{"compound": "WMoO6", "space_group": "Pm", "method": "rev-vdW-DF2", "E_f [eV/atom]": -2.15}
{"compound": "tetragonal EuRh2As2", "space_group": "I4/mmm, No. 139", "method": "SevenNet-l3i5 (machine-learned potential)", "E_f [eV/atom]": -0.84}
{"compound": "monoclinic Cs4Si2As3P", "space_group": "Cm, No. 8", "method": "MACE-MPA-0 (machine-learned potential)", "E_f [eV/atom]": -0.48}
{"compound": "monoclinic Ag2As2S3Se3", "space_group": "Cm, No. 8", "method": "r²SCAN", "remark": "doubtful: it includes the strain energy of another functional's geometry", "E_f [eV/atom]": -0.02}